Simulation summary

- the reaction AlH2(Me-amd)* → AlH2* + Me-amd* on Al/Ni-terminated NiAl(110), Me-amd: N,N'-dimethylacetamidinate: r2SCAN+rVV10//rev-vdW-DF2 (remark: the same calculation in rev-vdW-DF2 missed its lab check) reaction barrier measured from the adsorbed reactant 0.76 eV, ETS − E(gas-phase reactant) -1.85 eV
- LiCu2P2 (I4/mmm), r2SCAN structure: r2SCAN + Boltzmann transport with a constant mean free path (remark: this method missed its lab check) apparent carrier concentration from the magnitude of the mean Hall coefficient at 295 K 2.73 ×10²² cm⁻³, Hall mobility μH at 295 K per nanometer of mean free path 1.33 cm² V⁻¹ s⁻¹
- hydroxylated hexagonal La2O3(0001), with 10.0 OH per nm², surface O atom (bonded to 2 La, and to Zr of the adsorbate; level with the adsorbate-free surface's top heavy atom) beside the adsorbed product of the step O-H* + ZrCp(NMe2)3 → O-Zr(C5H5)(NMe2)2* + HNMe2, coverage 0.83 per nm²: r2SCAN ΔSCF on r2SCAN+rVV10 geometries (remark: its lab check passed, but had no case like this; one of several forms of this termination; the surface is metastable, as it has a lower form; the product may have lower forms; a little less sure, as it converged slowly) O 1s XPS peak position on a binding-energy scale zeroed at the adsorbate-free surface's vacuum level and calibrated with one measured line 532.71 eV
- anatase TiO2 with 4 Te for Ti in 8 formula units, one quasi-random cell, stress-free, space group P1, the ideal anatase cell's axes a ≤ b: DFT-PBEsol (remark: the same calculation in r2SCAN+rVV10 missed its lab check; the anatase cell is partly reconstructed; functionals give different forms of the anatase cell; the cell is polar, so this may be a frozen ferroelectric's response) soft-mode frequency along the a axis 71 cm⁻¹, wavenumber of the soft transverse optical phonon polarised along b 103 cm⁻¹, soft-mode wavenumber along c 65 cm⁻¹, soft-mode fraction of the ionic dielectric tensor component ε_ion,aa 0.14, Δε_soft/ε_ion along b 0.16, relative contribution of the soft mode to the lattice dielectric constant along c 0.17
- the reaction SiH3I* → SiH3* + I* on Si-terminated NbSi2(10-12): harmonic transition-state theory on rev-vdW-DF2 (remark: this method missed its lab check on barriers; it probably has a faster way to split) log10(k1/s⁻¹), forward step, T = 200 °C 10.5, log10(k1/s⁻¹), forward step, T = 300 °C 10.8, log10(k1/s⁻¹), forward step, T = 400 °C 11.0, base-10 logarithm of the per-site reverse rate constant in s⁻¹ at 300 °C and unit coverages -0.7, log10 of the reaction probability per gas-surface collision at 300 °C -0.8
- 2H-MoS₂, molybdenum-site potassium (K_{Mo}): r2SCAN+rVV10 with HSE06 band edges (remark: not converged with the cell's size) (0/-) charge transition level above the VBM 0.37 eV, (0/-) charge transition level below the CBM 1.10 eV
- gas-phase dissociation CuF(vtms)⁻ → Cu(vtms)⁻ (as loosely held pieces) + F, vtms: vinyltrimethylsilane: ωB97M-V//ωB97X-D3(BJ) (remark: not checked against measurements) 0 K dissociation energy 5.32 eV
- wurtzite-type AlN with magnesium substituted on 12.5% and zirconium on 12.5% of the cation sites, stress-free, one quasi-random Al36Mg6Zr6N48 cell: DFT-PBEsol (remark: the same calculation in r2SCAN+rVV10 missed its lab check) square of the thickness-mode electromechanical coupling factor kt 19.7 %
- aqueous cleavage of the Si-N bond of Si(NH2)3-NH2 (a cluster model of silicon nitride) by NH2OH (by its O), 3 further explicit waters, etchant at 1 mol/L, an alternative to the lowest path found, associative path: PBE0-D3(BJ)/SMD//B3LYP-D4 (remark: this method missed its lab check; ωB97M-V's Si-N barriers are far below those from measured etch rates) ΔG‡(25 °C, largest rise from reactants or any earlier minimum) 63.3 kJ/mol
- α-cristobalite SiO2(101) with 4.9 single silanols per nm², Hf atom (in Cl3HHfLaO2; bonded to O and 3 Cl, and to O of the surface) of the adsorbed product of the step La-O-H* + HfCl4 → La-O-HfCl3* + HCl (earlier: LaCp3 binds at O-H and loses Cp as CpH, then H2O replaces the grafted group's Cp with OH, releasing CpH (twice)), coverage 0.61 per nm²: r2SCAN ΔSCF on r2SCAN+rVV10 geometries (remark: its lab check passed, but had no case like this; its calibration, in a metal, may not carry over; the product may have lower forms; less sure, as electrons probably drifted into a level that the hole pulls down; less sure for a transition metal in a compound) Hf 4f7/2 XPS peak position on a binding-energy scale zeroed at the adsorbate-free surface's vacuum level and calibrated with one measured line 22.45 eV
- gas-phase dissociative electron attachment e⁻ + SnMe(CF3) → SnMe⁻ + CF3: B2GP-PLYP-D3(BJ)//ωB97X-D3(BJ) (remark: not checked against measurements) thermochemical threshold at 0 K 1.59 eV
- S-doped Σ7 (321)[1̄11] symmetric tilt grain boundary in fcc Rh, most stable interstitial site, one solute atom per 0.81 nm²: DFT-r2SCAN (remark: this method missed its lab check) E_seg relative to a substitutional site in bulk Rh (negative if bound) -1.41 eV
- a-In–Ga–Zn–O with cation ratio In:Ga:Zn = 1:1:4, O atom (bonded to 3 Zn; to 4 Zn without the defect; 1.81 Å from the defect) at interstitial H (charge -1; as a hydroxyl; nearest metals Zn at 2.2 Å, Zn at 2.7 Å, In at 2.7 Å, Zn at 2.7 Å and Zn at 2.8 Å): HSE06 on r2SCAN geometries (remark: such values missed their lab check; a learned potential made the glass; it may ionize in a larger cell; metals trap two of the electrons, and in HSE06 such forms are almost never as stable as charge +1) ¹⁷O quadrupole coupling constant (C_Q) 3.92 MHz
- clean W(110) surface, reaction MoCp2H2 → C10H11Mo* + H* (by C-H scission; MoCp2H2 = bis(cyclopentadienyl)dihydridomolybdenum) at a full inhibitor layer of butanethiol (bound by BuSH → C4H9* + S* + ½ H2; 2.7 per nm²), 1.48 nm² cell: r2SCAN+rVV10 (remark: the inhibitors move aside, over an unknown barrier) d(C–H) of the reacting pair at the TS 1.40 angstrom, d(H–W) of the reacting pair at the TS 3.78 angstrom, d(C–W) of the reacting pair at the TS 2.42 angstrom
- gaseous TiCl4, 10 Pa in 100 Pa of N2: PBE0-D3(BJ) (remark: not checked against measurements) common logarithm of the equilibrium monomer content at 100 °C, as a fraction of formula units 0.0, common logarithm of the equilibrium monomer content at 200 °C, as a fraction of formula units 0.0, common logarithm of the equilibrium monomer content at 300 °C, as a fraction of formula units 0.0, common logarithm of the equilibrium monomer content at 400 °C, as a fraction of formula units 0.0
- rearranged form of bare C54-TiSi2(001), after adsorbing 7.7 H per nm², reaction H(g) → H(surface), 1.57 nm² cell: r2SCAN+rVV10 (remark: not checked against measurements; a rebuilt layer, which a real surface needn't reach) mean differential reaction energy over the range from zero to this coverage -2.52 eV